Crystal & Symmetry & Case & Method & Result & expt. \\
\hline
LaOI & P4/nmm, no. 129 & - & r2SCAN+D3 & magnetization M 0.00 μB/atom & - \\
AlCaRbF6 & F-43m, no. 216 & - & DFT-r2SCAN & formation energy -3.82 eV per atom & - \\
MgSr2Ge2 & P4/mbm, no. 127 & spin-unpolarized & DFT-r2SCAN & ρ 4.15 g cm⁻³; energy of cohesion 3.14 eV per atom; N(EF) 0.68 per eV per atom & - \\
Lu2Ge2O7 & C2/m, no. 12 & - & DFT-r2SCAN & ρ 6.76 g cm⁻³; energy of cohesion 6.11 eV per atom & - \\
Y3AsTe2Cl2 & Cmmm & - & r2SCAN+rVV10 & formation energy -2.01 eV per atom & - \\
AuBaSb & P63/mmc, no. 194 & - & DFT-r2SCAN & magnetization M 0.00 μB/atom & - \\
BiI3-type FeCl3 & - & - & r2SCAN+rVV10 & energy gain ΔE of the spin-spiral (SS) state vs. the lowest collinear state 0.5 meV per magnetic atom; spin rotation per unit length along the spiral propagation direction 230 ° per nm; spin-spiral period 16 Å; departure from collinearity between the closest mutually rotated neighbouring moments in the spiral 69 degrees & - \\
SbO2 & Pmmn, no. 59 & - & DFT-PBE & formation energy -1.18 eV per atom & Sb2O4 (phase not stated): formation enthalpy -907.5 kJ/mol (298 K) \\
VCr2O5 & P-1, no. 2 & - & PBE+U & volume 10.3 A^3/atom & - \\
KFe4Se4 & Amm2 & compare: mixture & RPBE & V_RPBE 25.94 A^3/atom; RPBE formation energy -0.445 eV per atom; largest magnetic moment on any atom in GGA-RPBE 2.95 μ_B & - \\
WV2PN & Cmcm, no. 63 & - & DFT-r2SCAN & formation energy -0.70 eV per atom & - \\
Al3Zr4 & P6/mmm, no. 191 & spin-unpolarized & DFT-r2SCAN & volume 19.8 A^3/atom & - \\
BaSmMn2O5 & P4/nmm & - & DFT-HSE06 & formation energy -2.62 eV per atom & - \\
SbAs3Te6 & Pm & - & r2SCAN+D3 & magnetization M 0.00 μB/atom & - \\
ZrYbF6 & Fm-3m, no. 225 & - & DFT-r2SCAN & ρ 3.95 g cm⁻³; energy relative to competing phases 30 meV atom⁻¹; energy of cohesion 5.66 eV per atom & - \\
Li2AlRhS4 & C2/c & - & DFT-HSE06 & computed band gap 2.63 eV & - \\
Re3S2Br5 & I4, no. 79 & spin-unpolarized & DFT-PBE & ρ 4.60 g cm⁻³; energy of cohesion 4.17 eV per atom & - \\
FeScO4H2 & Fdd2, no. 43 & - & DFT-r2SCAN & magnetization M 0.00 μB/atom & - \\
Sn2Sr3O7 & Cmcm, no. 63 & - & DFT-HSE06 & computed smallest direct band-gap energy Eg,dir 4.26 eV; computed E_gap with SO coupling 4.15 eV; ρ 6.00 g cm⁻³; energy relative to competing phases 2 meV atom⁻¹ & - \\
V3Li5Te7O30 & P1, no. 1 & - & r2SCAN+U & formation energy -1.59 eV per atom & - \\
ZnSO4 & Pc, no. 7 & - & DFT-PBE & ρ 2.84 g cm⁻³; energy relative to competing phases -60 meV atom⁻¹; energy of cohesion 4.18 eV per atom & ZnSO4 (Pnma): cohesive energy 2389 kJ/mol, or 4.1267 eV per atom (enthalpy of atomisation at 298.15 K); ZnSO4 (zinkosite, Pnma): density 3.883 g/cm³ (298 K) \\
CdKCl3 & R-3, no. 148 & - & r2SCAN+rVV10 & magnetization M 0.00 μB/atom & - \\
Li9BN4 & C2/m, no. 12 & - & DFT-r2SCAN & computed band gap 2.36 eV & - \\
La2Ca5N10 & C2/m, no. 12 & - & DFT-r2SCAN & volume 14.8 A^3/atom & - \\